| Compound | Space group | System | Theory | Remark | Result |
|---|---|---|---|---|---|
| loss of Br⁻ from GeF2Br on gas-phase electron attachment to leave neutral GeF2 | - | - | ωB97M-V//ωB97X-D3(BJ) | not checked against measurements | thermochemical threshold at 0 K -2.29 eV |
| amorphous Ga2O3 (a-Ga2O3) | - | O atom (bonded to 3 Ga; 3.06 Å from the defect) at an O vacancy (charge 0; the missing O was bonded to 3 Ga; nearest metals Ga at 1.1 Å, Ga at 1.7 Å, Ga at 2.6 Å, Ga at 3.1 Å and Ga at 3.5 Å) | r²SCAN | not checked against measurements; a learned potential made the glass; with the core hole its sign may differ | initial-state O 1s core-level shift (CLS) from the mean O binding energy in the defect-free film 0.27 eV; initial-state ΔBE(O 1s) vs. the same atom without the defect 0.14 eV |
| splitting of Mo(PF3)2⁺ in vacuum into neutral Mo(PF3) and the PF3 cation | - | - | ωB97M-V//ωB97X-D3(BJ) | not checked against measurements; a ground state's spin is unsure | ΔE_diss(0 K) 6.22 eV |
| adsorbed CH3N(CH3)CH2CHN(CH3)CH3 on Si-terminated CoSi2(111) | - | - | r2SCAN+rVV10//rev-vdW-DF2 | the same calculation in rev-vdW-DF2 missed its lab check | formation energy relative to CH4(g), NH3(g) and H2(g) 4.88 eV |
| gaseous SnMe3(OAc)⁻ | - | doublet, rearranged, anion of: (acetato)trimethyltin | ωB97X-D3(BJ) | the ion is at best metastable | ZPE 4.247 eV |
| clean monoclinic HfO2(-111) surface | - | reaction Hf(hfac)3* + Hhfac(g) → Hf(hfac)4* + H* (on O) at a top Hf atom (originally bonded to 6 O), in-plane supercell area: 1.31 nm2 | rev-vdW-DF2//r2SCAN+rVV10 | not checked against measurements; a state may be metastable; crowded by its periodic images | ΔE of ligand uptake -0.78 eV |
| hydroxylated monoclinic HfO2(-111), with 2.3 terminal OH and 2.3 bridging OH per nm² | - | Hf atom (in C8H13HfO; bonded to O and 6 C, and to 2 O of the surface) of the adsorbed product of the step O-H* + Hf(MeCp)2Me(OMe) → O-Hf(MeCp)Me(OMe)* + MeCpH, coverage 0.76 per nm² | r2SCAN on r2SCAN+rVV10 geometries | the product may have lower forms | net Bader charge of the hafnium atom in the ground state 2.37 e; Bader charge on core-ionised Hf, counting the hole's positive charge 2.36 e; adsorbate Bader electron gain in the core-hole state (overstates charge transfer) 0.37 |
| solid Si3O3Cl6 (SMILES Cl[Si]1(Cl)O[Si](Cl)(Cl)O[Si](Cl)(Cl)O1) | - | P-1 phase, molecular solid, 2 formula units in each primitive cell | rev-vdW-DF2 | this method missed its lab check on differences between like compounds; probably too high, as the crystal has no thermal expansion or disorder | entropy of sublimation at 298 K and 1 bar 203 J/(mol K) |
| Mo_n (n = 4) on an α-cristobalite SiO2(101) slab carrying 4.9 surface NH2 groups/nm² | - | unreacted on the surface | HSE06+D3(BJ)//r2SCAN+rVV10 | the same calculation in r2SCAN+rVV10 missed its lab check; may include a change of the surface itself; the surface is metastable, as it has a lower form | energy of the heaped or upright form less the flat-lying form -0.25 eV |
| amorphous mixed oxide of indium, gallium and zinc in the atomic proportions 1:3:2 | - | O atom (neighbours Ga at 1.85 Å (which has 5 O), Zn at 1.92 Å (4 O), Zn at 1.94 Å (4 O)), quenched, defect-free, sample ID 3, 1 eV broadening applied, energy calibrant: measured ZnO peak | r2SCAN with a full core hole | not checked against measurements; a learned potential made the glass | O K-edge XAS peak cross-section (1st of 3 peaks) 1.27 Mb; cross section at the 2nd of 3 maxima in the O K-edge NEXAFS 0.49 Mb; oxygen K-edge X-ray absorption cross section at peak 3 of 3 0.47 Mb |
| isolated Si⁰–Ir⁰ atom pair | - | lowest-lying state found, taken as positive with the positive pole at Ir | scalar-relativistic r2SCAN | - | permanent dipole moment (PDM) at R = 2 Å -0.19 D |
| diamond (C) | - | substitutional tungsten atom, charge +2, atom: C with 3 C at 1.47 to 1.63 Å and 1 W at 1.82 Å, 1.8 Å from the defect | HSE06 ΔSCF on r2SCAN geometries | such values missed their lab check | ΔEB(C 1s) relative to the perfect crystal 1.18 eV |
| TaCl* + H* → Ta* + HCl* on the aluminum-terminated (110) surface of Al3Ta | - | - | harmonic transition-state theory on r2SCAN+rVV10//rev-vdW-DF2 | the same calculation in rev-vdW-DF2 missed its lab check on barriers | lg(k_rev/s⁻¹) at 300 °C, site-normalised, unit coverages 12.2 |
| hydroxylated monoclinic ZrO2(-111), with 4.5 bridging OH per nm² | - | recoil ejection of OH from the surface, recoil group: whole OH, direction: outward normal, O-Zr bonds to surface: 2, depth of group's O below highest atom: 0.39 Å, cell: 1.33 nm², temperature: 0 K | r²SCAN | - | mean length of its O-Zr bonds to the surface (before the kick) 2.27 Å; O-H bond length within the group (before the kick) 0.97 Å; summed Bader atomic charges of the moiety before the momentum kick -0.70 e; Bader charge on the kicked O atom before the kick -1.30 e; average net atomic charge (Bader) per Zr atom bonded to it before the recoil is applied 2.67 e |
| the gas-phase dissociative electron attachment e⁻ + ZrCpMe3 → ZrCpMe2⁻ + CH3 | - | - | PBE0-D3(BJ)//ωB97X-D3(BJ) | not checked against measurements; a ground state's spin is unsure | thermochemical threshold at 0 K 2.76 eV |
| otherwise clean Si(001)-2×1 | - | reaction SiH2Cl* → SiH2* + Cl* (decomposition of an adsorbed fragment; the group's Cl moves to a surface Si atom that is three or more bonds from its site, and its Si atom bonds to a surface Si atom that is two bonds from its site) at the two atoms of one dimer (Si-SiH2Cl and Si-Cl), 2.36 nm² cell | r2SCAN+rVV10 | a state with two lone dangling bonds may have a lower, spin-polarized form | length of the newly formed Cl-Si bond in the product 2.08 angstrom; length of the newly formed Si-Si bond in the product 2.41 angstrom |
| amorphous sp²-bonded BN | - | reaction B-N + HF → B-F + H-N of one molecule with one B-N bond, at one 1.48 Å bond picked for a low transition state, with the attacked B bonded to 3 N, and the leaving N to 3 B at angles of 102° and 143° to the bond, with the molecule beside it, before it reacts | r2SCAN+rVV10 | the glass is a bond-switching model | q_Bader(attacked B) 2.29 e; Bader effective charge of the departing N atom -2.24 e; Bader charge on the F atom of the molecule -0.80 e; transferred-H Bader charge 0.72 e |
| a-InGaZnO4 at a low density of 5.24 g/cm³ | - | In atom (with a share of the trapped electrons; neighbours O at 2.10, 2.13 and 2.25 Å; nearest metal In at 3.03 Å; 3.24 Å from the defect) at an O vacancy holding one H (charge -1; as H on metal; the missing O was bonded to 2 Ga and 2 Zn; nearest metals Ga at 1.8 Å, Zn at 2.5 Å, Ga at 2.9 Å, In at 3.3 Å and Zn at 3.5 Å) | r²SCAN | not checked against measurements; a learned potential made the glass; it may ionize in a larger cell; metals trap two of the electrons, and in HSE06 such forms are almost never as stable as charge +1; includes a lasting rearrangement of the glass; without the cell's charged background, about 0.2 eV higher per unit of positive charge; with the core hole its sign may differ | initial-state In 1s core-level shift (CLS) from the mean In binding energy in the defect-free film -0.30 eV; initial-state ΔBE(In 1s) vs. the same atom without the defect -0.09 eV |
| 180° DW on (100) in tetragonal KNbO3 | - | -2% epitaxial strain, polar axis along the film normal | r²SCAN | not checked against measurements; the path didn't fully converge | Ea for one-step motion of the whole domain wall, per unit area 258.7 mJ/m² |
| hexagonal YPtP | P-6m2 | after r2SCAN structural relaxation | LAK | - | Sharvin conductance per unit area through the (0001) plane 0.390 ×10¹⁵ S/m²; Sharvin conductance per unit area through the (10-10) plane 0.370 ×10¹⁵ S/m²; Sharvin conductance per unit area through the (11-20) plane 0.366 ×10¹⁵ S/m²; Sharvin conductance per unit area through the (10-11) plane 0.425 ×10¹⁵ S/m² |
| IrCl(CO)3 + HCl → IrHCl2(CO)3 (gas phase, oxidative addition) | - | - | transition-state theory with Eckart tunneling on PBE0-D3(BJ)//ωB97X-D3(BJ) | the same calculation in ωB97M-V missed its lab check on rates; may be far slower at low pressure | log₁₀[k∞(100 °C)/(cm³ molec⁻¹ s⁻¹)] -24.3; log₁₀[k∞(200 °C)/(cm³ molec⁻¹ s⁻¹)] -22.0; log₁₀[k∞(300 °C)/(cm³ molec⁻¹ s⁻¹)] -20.5; log₁₀[k∞(400 °C)/(cm³ molec⁻¹ s⁻¹)] -19.3 |
| the reaction CO2* → CO* + O* on Si-terminated hexagonal MoSi2(10-11) | - | - | RPBE//rev-vdW-DF2 | not checked against measurements | energy change of the surface reaction, each species adsorbed on its own -1.23 eV |
| isolated Fe⁰–La⁰ atom pair | - | lowest state found, E(AB) − E(A) − E(B) | scalar-relativistic CCSD(T) | not checked against measurements | interaction energy at a separation of 0.45 Å 2979.9 eV; interaction energy at a separation of 0.5 Å 2120.5 eV; interaction energy at a separation of 0.6 Å 1146.6 eV; interaction energy at a separation of 0.7 Å 667.8 eV; interaction energy at a separation of 0.8 Å 395.2 eV; interaction energy at a separation of 0.9 Å 232.0 eV |
| homogeneous gas reaction in which Al(CH3)2Cl and SiH2Cl2 swap ligands to yield Al(CH3)Cl2 and SiH2ClCH3 | - | - | transition-state theory with Eckart tunneling on r2SCAN-D4//ωB97X-D3(BJ) | not checked against measurements | log₁₀[k∞(100 °C)/(cm³ molec⁻¹ s⁻¹)] -25.2; log₁₀[k∞(200 °C)/(cm³ molec⁻¹ s⁻¹)] -23.2; log₁₀[k∞(300 °C)/(cm³ molec⁻¹ s⁻¹)] -21.8; log₁₀[k∞(400 °C)/(cm³ molec⁻¹ s⁻¹)] -20.7 |